a mean-field microkinetic model on r²SCAN+rVV10//rev-vdW-DF2 (worse than guessing on published processes) run on three-pulse thermal ALD process for CoSi with Co(CO)3(NO) first, SiHCl3 second and H2 third on Co- and Si-co-terminated CoSi(100), doses: 10 Pa for 2 s then 100 Pa for 10 s then 100 Pa for 10 s, with 5 s purges (remark: this model missed its lab check; growth from the precursor alone may be false; the model has no sink for the precursor's carbon, so any that stays limits growth; saturation is unsure, as dense layers rebuild the surface; the slab's lower magnetic state isn't used; unlimited, CVD-like growth from an endless supply of gas, off the film's composition, with solid SiO2 favoured; the precursor alone deposits more if its residues can form a compound) finished: net per-cycle Co growth at 300 °C = 200 atoms/nm², net per-cycle Si growth at 300 °C = 68 atoms/nm²
a mean-field microkinetic model on optB88-vdW//rev-vdW-DF2 (worse than guessing on published processes) run on thermal ALD of CoSi2 on Si-terminated CoSi2(111) from CoCp(CO)2, then SiH2I2, doses: 10 Pa for 2 s then 100 Pa for 10 s, with 5 s purges (remark: this model missed its lab check; growth from the precursor alone may be false; the model has no sink for the precursor's carbon, so any that stays limits growth; some by-products' volatility is assumed; no growth of CoSi2, with solid C favoured; that may be false, as this functional puts deposition too far uphill) finished: net per-cycle Co growth at 300 °C = 0.00 atoms/nm², net per-cycle Si growth at 300 °C = 0.00 atoms/nm², net per-cycle Co growth at 400 °C = 0.085 atoms/nm², net per-cycle Si growth at 400 °C = 0.17 atoms/nm²